With r²SCAN+rVV10, we obtain for the reaction O-Mn(EtCp)* + H2 → O-MnH* + EtCpH (co-reactant's ligand exchange; following O-H* + Mn(EtCp)2 → O-Mn(EtCp)* + EtCpH; the grafted Mn is bonded to one O and one OH of the surface) on OH-terminated α-cristobalite SiO2(101), 4.9 single SiOH/nm² (periodic surface cell, 1.63 nm²) (remark: this method missed its lab check on barriers) an activation energy with respect to the adsorbed reactant of 1.05 eV, a TS energy vs. separated reactants of 0.98 eV, an energy barrier of the reverse surface reaction, from adsorbed products of 0.59 eV and an overall energy barrier including desorption (largest rise from any state to a later one) of 1.36 eV.

With HSE06-D3(BJ)//r²SCAN+rVV10, we obtain for the etch step (*Ge)3GeI + I2(g) → (*Ge)2GeI2 + *GeI (I2 breaking the Ge-Ge back bond) on Ge(111) with one H bonded to every outermost Ge atom (1.25 nm^2 surface supercell) (remark: r2SCAN+rVV10 missed its lab check on barriers; a lower path may exist; other bonds change too) a reaction barrier with respect to the adsorbed reactant of 1.91 eV, an E_TS relative to the separated reactants of 1.33 eV and an overall activation barrier (maximum energy increase from any state to a subsequent one) of 1.91 eV.

Calculations on the reaction O-H* + O-Ti(NMe2)3* → (O)2Ti(NMe2)2* + HNMe2 (later ligand exchange; following O-H* + Ti(NMe2)4 → O-Ti(NMe2)3* + HNMe2; the grafted Ti is bonded to one O of the surface) on Si(100)-(2×1), with one OH and one H on each dimer, and every OH on the same side of the row (1.18 nm² cell) with HSE06-D3(BJ)//r²SCAN+rVV10 with a CCSD(T) cluster correction (remark: r2SCAN+rVV10 missed its lab check on barriers; may be largely strain; the saddle covers only part of the step) yield an activation energy of 0.29 eV, a reverse energy barrier from the product state before desorption of 0.84 eV and an overall energy barrier including desorption (largest rise from any state to a subsequent one) of 0.53 eV.

Calculations on the reaction C2H5* + H* → C2H6(g) (recombinative desorption) at two top atoms that face each other across a trough (Ga-C2H5 and Sb-H) on GaSb (110) surface, otherwise clean (periodic surface cell, 1.58 nm²) with RPBE//r²SCAN+rVV10 (remark: r2SCAN+rVV10 missed its lab check on barriers) yield an activation energy of 1.04 eV and an energy barrier of the reverse surface reaction, from adsorbed products of 2.14 eV.

With r²SCAN+rVV10, we obtain for the reaction CH3(g) + H* → CH4(g) (abstraction by a radical) at a surface Ge atom next to Ge on hydrogen-terminated Si(001)-2×1 surface (slab area 2.36 nm² per cell) (remark: this method missed its lab check on barriers) a ΔE‡ relative to the adsorbed reactants of 0.04 eV, an energy of the transition state with respect to the infinitely separated reactants of -0.09 eV, a reverse energy barrier from the product state before desorption of 1.48 eV and an overall energy barrier including desorption (largest rise from any state to a subsequent one) of 0.11 eV.

With HSE06-D3(BJ)//r²SCAN+rVV10, we obtain for the etch step (*N)2SnF2 + HF(g) → (*N)SnF3···*NH (HF adding across the Sn-N back bond; once the site has reacted with 1 HF; Sn in place of the reacting Si atom; the site also has a dative bond to *NH2) on β-Si3N4(0001) (NH2: 6.0 nm⁻², NH: 6.0 nm⁻²) (supercell cross-section 1.50 nm²) (remark: r2SCAN+rVV10 missed its lab check on barriers) a reaction barrier measured from the adsorbed initial state of 0.50 eV, an E_TS (relative to separated reactants) of -0.25 eV and a backward activation energy E_a,b of 0.46 eV.

With RPBE//r²SCAN+rVV10, we obtain for the reaction H(g) + CH3* → CH4(g) (abstraction by a radical) at a surface C atom on (110) surface of diamond covered with hydrogen except at the reaction site (with an H-terminated C neighbour, 1.07 nm² supercell) (remark: r2SCAN+rVV10 missed its lab check on barriers) an activation energy with respect to the adsorbed reactant of 0.75 eV, a TS energy vs. separated reactants of 0.79 eV, an energy barrier of the reverse surface reaction, from adsorbed products of 3.18 eV and an overall energy barrier including desorption (largest rise from any state to a later one) of 0.79 eV.

With HSE06-D3(BJ)//r²SCAN+rVV10, we obtain for the reaction Si2H6(g) + Cl* → SiH3* + SiH3Cl(g) (exchange with a surface group; the two bonds swap partners) at a surface Sn atom next to Ge on Cl-covered Ge(001)-2×1 (periodic surface cell, 2.56 nm²) (remark: not checked against measurements) an activation energy with respect to the adsorbed reactant of 1.98 eV, a TS energy vs. separated reactants of 1.56 eV, an energy barrier of the reverse surface reaction, from adsorbed products of 2.45 eV and an overall energy barrier including desorption (largest rise from any state to a later one) of 1.98 eV.

Calculations on the reaction MeOH → OMe* + H* (dissociative adsorption) on bare AlN(10-10) facet (periodic surface cell, 0.93 nm²) with RPBE//r²SCAN+rVV10 (remark: r2SCAN+rVV10 missed its lab check on barriers) yield an activation energy with respect to the adsorbed reactant of 0.07 eV, a TS energy vs. separated reactants of -0.87 eV and a ΔE‡_rev of 1.53 eV.